First-principles data

## Ga5In3Te4Se4 (#6), neutral In-on-Ga antisite defect (InGa) (next to 1 Ga and 3 Se), 32-atom host supercell
HSE06+D3(BJ) results
calculated maximum bandgap in the neighbourhood of the Fermi energy: 1.228 eV
calculated energy separation between the highest filled and lowest empty states: 1.228 eV

## BaScAuSe3 (Cmcm), La substituting for Ba, 1 in 6
HSE06 results
calculated maximum bandgap in the neighbourhood of the Fermi energy: 1.424 eV
calculated energy separation between the highest filled and lowest empty states: 0.000 eV

## Cu7Pt5 (#12)
MEAM (force field) results
compression modulus: 179 GPa

## Sn2Lu (#63)
PBEsol results
V/N: 24.2 A^3/atom

## (100)-oriented AlBa2LiS4 surface (#11), film thickness 13.7 Å
HSE06 results
calculated smallest direct gap: 3.008 eV

## Co2Cu2Al (I4/mmm)
SevenNet-l3i5 (machine-learned potential) results
remark: doubtful: it relaxed to a cell whose proportions differ from the given one's by over 8%
compression modulus: 166 GPa

## Sc5NCl8 (C2/m)
r²SCAN results
a-axis length: 17.92 Å
lattice parameter b: 3.495 Å
c: 12.04 Å

## PbSe2 (Pa-3), Te substituting for Se, 1 in 16
r²SCAN results
a-axis length: 7.259 Å
mean nearest-neighbor distance dNN of the dopant site: 2.550 Å
per-atom volume change ΔV/V0: 1.273 %

## SnZn4Au3Ba2 (#21)
HSE06 results
near-Fermi-level density of states (DOS, window half-width ≈ 0.4 eV): 0.414 states/eV per atom

## AuSrP, (100) film, thickness: approx. 8 Å, indexing: ordered cell, substitution: Hg for outermost Au
HSE06 results
calculated VBM–CBM gap: 0.00 eV

## Hf2Si (I4/mcm), Na substituting for Si, 1 in 8
r2SCAN+SOC results
near-Fermi-level density of states (DOS, window half-width ≈ 0.4 eV): 0.495 states/eV per atom

## (001)-oriented Sn2Pd8Pt surface (#71), film thickness 11.8 Å
HSE06 results
electron work function: 4.82 eV

## TiRuSi (Pnma), (010) surface, 5.9 Å film
r2SCAN+D3(BJ)+SOC results
electron work function: 4.57 eV

## As2OS2 (#1), sheet, 2 monolayers
rVV10 results
cleavage energy Ecl: 0.42 J/m2

## AlPt6Y2, (001) film, around 12 Å in thickness, indices relative to the ordered structure's axes
MS1 results
near-Fermi-level density of states (DOS, window half-width ≈ 0.2 eV): 0.451 states/eV per atom

## Fe3As (#221)
r2SCAN+rVV10 results
remark: doubtful
min. optical phonon freq. at Γ (imag. as negative): 183.0 1/cm

## (010)-oriented Al6Ni5Ru surface (#65), film thickness 6.1 Å
PET-OMat-S (machine-learned potential) results
surface energy: 1.59 J/m2

## LuB2C (#55), S at the C position (SC), substituted fraction x = 1/8
HSE06 results
remark: doubtful: it includes the strain energy of another functional's geometry
ΔE_sub: 1.97 eV

## Mn2La2BaO7 (#139), neutral Mn-site vacancy (VMn), 24-atom host supercell
r²SCAN results
near-Fermi-level density of states (DOS, window half-width ≈ 0.4 eV): 0.243 states/eV per atom
degree of spin polarisation around EF: 74.96 %
net spin magnetisation per cell: 9 μB
largest atomic spin magnetic moment: 2.660 μB

## (311)-oriented Tl3Ca surface (#221), film thickness 7.2 Å
r²SCAN results
calculated VBM–CBM gap: 0.00 eV
lab value: bulk Tl3Ca (Pm-3m): band gap = 0 eV (a metal, no gap)

## AlCo6Ge (#123), neutral Co-site vacancy (VCo) (site 2 of 3), vs. pure elements, 32 atoms/cell
PBEsol results
formation enthalpy: 1.35 eV

## Pt4Ag (C2/m)
PET-OMat-S (machine-learned potential) results
Voigt–Reuss–Hill shear modulus: 48.09 GPa
VRH Young's modulus: 133.9 GPa
Poisson's ratio (Voigt–Reuss–Hill average): 0.392
polycrystalline longitudinal elastic wave velocity vl: 3.819 km/s
aggregate shear-wave velocity VS: 1.610 km/s
Debye temperature from elastic wave velocities: 215.5 K

## (100)-oriented YLa2Mg surface (#12), film thickness 10.5 Å
r²SCAN results
surface energy: 0.84 J/m2

## (100)-oriented VNa2KO4 surface (#121), film thickness 14.3 Å
HSE06 results
E_vac − E_VBM: 7.06 eV